Computed values

We ran r2SCAN on orthorhombic TaMo₂Si₆ (tantalum molybdenum silicide) [C222, no. 21] and found that its unscreened plasma energy of free electrons is 2.65 eV, its least unscreened plasma energy over polarisations is 2.00 eV, its lowest plasmon is 21.60 eV, its sunlight absorbed by an opaque piece is 51 %, its daylight through a 10 nm film is 17 % and its width of hyperbolic range is 0.00 eV. When TiRuRh2 [P4/mmm] is calculated with r2SCAN, the unscreened plasma energy of free electrons is 6.58 eV, the least unscreened plasma energy over polarisations is 6.37 eV, the lowest plasmon is 9.80 eV, the sunlight absorbed by an opaque piece is 31 %, the daylight through a 10 nm film is 9 % and the width of hyperbolic range is 0.00 eV.